Calculated properties

Task: estimate the DFT-PBE result for Sc substituting for Zr (site 2 of 2) in Zr3HfO8 (space group Pmm2) (on 1 of 6 sublattice sites) (remark: doubtful).
Answer: net magnetic moment of the simulation cell (spin only) 0.000 Bohr magnetons and maximum local spin moment 0.000 Bohr magnetons

Task: estimate the SCAN result for a neutral P vacancy in Al2NP (space group R3m) (calculated in a cell of 28 atoms).
Answer: net magnetic moment of the simulation cell (spin only) 1 Bohr magnetons and maximum local spin moment 0.129 Bohr magnetons

Q: What does DFT-PBE give for a neutral As vacancy (next to 4 Al) in Al2GaPAs2 (space group P3m1) (+1.5% biaxial strain in the (0001) plane of the ordered structure, 24-atom supercell) (remark: doubtful: the moment doesn't fit the electron count, so bands are partly filled on this k-mesh)?
A: The net magnetic moment of the simulation cell (spin only) is 0.776 Bohr magnetons and the maximum local spin moment is 0.040 Bohr magnetons.

Q: What does optB88-vdW give for Nb substituting for Zr in TiZrSr2O6 (space group I4/m) (on 1 of 4 sublattice sites) (remark: doubtful)?
A: The net magnetic moment of the simulation cell (spin only) is 0.255 Bohr magnetons and the maximum local spin moment is 0.050 Bohr magnetons.

Q: What does DFT-PBEsol give for Cl substituting for O in antifluorite potassium monoxide (space group Fm-3m) (on 1 of 8 sublattice sites) (remark: doubtful)?
A: The net magnetic moment of the simulation cell (spin only) is 0.109 Bohr magnetons and the maximum local spin moment is 0.002 Bohr magnetons.

Task: estimate the DFT-PBE result for Mo substituting for V in orthorhombic CrVO4 (space group Cmcm) (16.7% Mo) (remark: doubtful: the moment doesn't fit the electron count, so bands are partly filled on this k-mesh).
Answer: net magnetic moment of the simulation cell (spin only) 18.78 Bohr magnetons and maximum local spin moment 2.390 Bohr magnetons

Q: What does DFT-PBEsol give for Mg substituting for Al in ScAlO3 (space group R32) (12.5% Mg)?
A: The net magnetic moment of the simulation cell (spin only) is 0.979 Bohr magnetons and the maximum local spin moment is 0.068 Bohr magnetons.

Q: What does vdW-DF-C09 give for a neutral Ge vacancy (site 1 of 2) in ZrHfGe2O8 (space group I-4) (calculated in a cell of 24 atoms)?
A: The net magnetic moment of the simulation cell (spin only) is 4 Bohr magnetons and the maximum local spin moment is 0.708 Bohr magnetons.

Q: What does DFT-PBEsol give for O substituting for F (site 5 of 5) in AlCuK4F8 (space group C2/m) (12.5% O doping) (remark: doubtful)?
A: The net magnetic moment of the simulation cell (spin only) is 0.429 Bohr magnetons and the maximum local spin moment is 0.219 Bohr magnetons.

Q: What does DFT (r2SCAN) give for N substituting for O (2-fold site) in kalsilite (KAlSiO4) (space group P63) (12.5% N)?
A: The net magnetic moment of the simulation cell (spin only) is 0.999 Bohr magnetons.

Q: What does optB88-vdW give for a neutral Ga vacancy (site 3 of 4) in AlGa4As5 (space group R3m) (calculated in a cell of 30 atoms) (remark: doubtful)?
A: The net magnetic moment of the simulation cell (spin only) is 0.239 Bohr magnetons and the maximum local spin moment is 0.043 Bohr magnetons.

Task: estimate the PBE+D3(BJ) result for a neutral Cd vacancy (site 5 of 5) in ZnCd5SSe5 (space group Pm) (calculated in a cell of 24 atoms) (remark: doubtful).
Answer: net magnetic moment of the simulation cell (spin only) 0.267 Bohr magnetons and maximum local spin moment 0.052 Bohr magnetons

Q: What does WC give for Bi substituting for Te (next to 4 Cd) in HgCd2Te3 (space group I-4m2) (on 1 of 15 sublattice sites) (remark: doubtful)?
A: The net magnetic moment of the simulation cell (spin only) is 0.007 Bohr magnetons and the maximum local spin moment is 0.001 Bohr magnetons.

Q: What does PBE+D3(BJ) give for a neutral Bi vacancy in BiSbSeTe2 (space group R3m) (35-atom simulation cell, +2.4% equibiaxial strain parallel to (0001)) (remark: doubtful: the moment doesn't fit the electron count, so bands are partly filled on this k-mesh)?
A: The net magnetic moment of the simulation cell (spin only) is 0.636 Bohr magnetons and the maximum local spin moment is 0.048 Bohr magnetons.

Task: estimate the r2SCAN+rVV10 result for Ni substituting for Fe in full-Heusler FeCo2Si (on 1 of 8 sublattice sites).
Answer: net magnetic moment of the simulation cell (spin only) 42.66 Bohr magnetons and maximum local spin moment 3.008 Bohr magnetons

Task: estimate the r2SCAN+rVV10 result for a neutral Mo vacancy (next to 6 Se) in MoWS2Se2 (space group P3m1) (calculated in a cell of 36 atoms) (remark: doubtful).
Answer: net magnetic moment of the simulation cell (spin only) 0.277 Bohr magnetons and maximum local spin moment 0.032 Bohr magnetons

Task: estimate the DFT (LDA) result for a neutral Si vacancy (site 3 of 3) in SnSi3CGe3 (space group P1) (calculated in a cell of 32 atoms) (remark: doubtful).
Answer: net magnetic moment of the simulation cell (spin only) 0.421 Bohr magnetons and maximum local spin moment 0.120 Bohr magnetons

Task: estimate the DFT-PBE result for a neutral Ga vacancy in wurtzite gallium mononitride (calculated in a cell of 36 atoms).
Answer: net magnetic moment of the simulation cell (spin only) 3 Bohr magnetons and maximum local spin moment 0.233 Bohr magnetons

Q: What does DFT (r2SCAN) give for a neutral Al vacancy (site 2 of 3) in BAl5N6 (space group R3) (calculated in a cell of 48 atoms)?
A: The net magnetic moment of the simulation cell (spin only) is 3 Bohr magnetons and the maximum local spin moment is 0.536 Bohr magnetons.

Q: What does rVV10 give for Ga substituting for Ge (next to 1 S and 2 Se) in SnGe3SSe3 (space group Pm) (on 1 of 12 sublattice sites) (remark: doubtful)?
A: The net magnetic moment of the simulation cell (spin only) is 0.105 Bohr magnetons and the maximum local spin moment is 0.019 Bohr magnetons.

Q: What does SCAN give for a neutral Sb vacancy (site 1 of 2) in Al7P3As2Sb2 (space group R3m) (calculated in a cell of 56 atoms) (remark: doubtful)?
A: The net magnetic moment of the simulation cell (spin only) is 1 Bohr magnetons.

Q: What does DFT-PBE give for P substituting for O (2-fold site) in MgSr2BaGe2O8 (space group P-3m1) (on 1 of 16 sublattice sites)?
A: The net magnetic moment of the simulation cell (spin only) is 1 Bohr magnetons and the maximum local spin moment is 0.298 Bohr magnetons.

Task: estimate the DFT-PBE result for a neutral N vacancy (site 8 of 8) in GeSi2N4 (space group Pm) (calculated in a cell of 28 atoms) (remark: doubtful).
Answer: net magnetic moment of the simulation cell (spin only) 0.302 Bohr magnetons and maximum local spin moment 0.050 Bohr magnetons

Task: estimate the DFT-PBEsol result for Ag substituting for Si in GeSiO4 (space group Cmmm) (-1.5% biaxial strain in the (001) plane ({001} in the parent tetragonal cell), 1/8 doping).
Answer: net magnetic moment of the simulation cell (spin only) 1 Bohr magnetons and maximum local spin moment 0.309 Bohr magnetons

Q: What does DFT (r2SCAN) give for a neutral Zr vacancy in TiZr2HfO8 (space group I-42m) (calculated in a cell of 24 atoms)?
A: The net magnetic moment of the simulation cell (spin only) is 3.999 Bohr magnetons and the maximum local spin moment is 0.652 Bohr magnetons.

Task: estimate the DFT (r2SCAN) result for Ge substituting for P (site 3 of 3) in Al2Ga4P3As3 (space group P3m1) (on 1 of 9 sublattice sites) (remark: doubtful).
Answer: net magnetic moment of the simulation cell (spin only) 0.250 Bohr magnetons and maximum local spin moment 0.036 Bohr magnetons

Task: estimate the DFT-PBEsol result for a neutral Sn vacancy in Na4SnO4 (space group P-1) (36-atom cell).
Answer: net magnetic moment of the simulation cell (spin only) 4 Bohr magnetons and maximum local spin moment 0.892 Bohr magnetons

Q: What does DFT-PBEsol give for a neutral Ga vacancy (next to 4 As) in Ga5N2As3 (space group Cm) (calculated in a cell of 30 atoms) (remark: doubtful)?
A: The net magnetic moment of the simulation cell (spin only) is 0.052 Bohr magnetons and the maximum local spin moment is 0.006 Bohr magnetons.

Q: What does DFT-PBEsol give for a neutral Mg vacancy in half-Heusler BiMgLi (calculated in a cell of 24 atoms) (remark: doubtful)?
A: The net magnetic moment of the simulation cell (spin only) is 0.218 Bohr magnetons and the maximum local spin moment is 0.016 Bohr magnetons.

Q: What does DFT-PBEsol give for Ga substituting for Ge in Ge2SiN4 (space group I-42d) (on 1 of 8 sublattice sites)?
A: The net magnetic moment of the simulation cell (spin only) is 0.999 Bohr magnetons and the maximum local spin moment is 0.074 Bohr magnetons.

Q: What does RPBE give for a neutral O vacancy (next to 1 Ca and 5 Sr) in Ca2Sr3O5 (space group C2/m) (calculated in a cell of 30 atoms)?
A: The net magnetic moment of the simulation cell (spin only) is 0.000 Bohr magnetons and the maximum local spin moment is 0.000 Bohr magnetons.

Task: estimate the DFT-PBEsol result for Co substituting for Si (site 2 of 8) in GeSi2 (space group P1) (on 1 of 16 sublattice sites) (remark: doubtful).
Answer: net magnetic moment of the simulation cell (spin only) 0.091 Bohr magnetons and maximum local spin moment 0.058 Bohr magnetons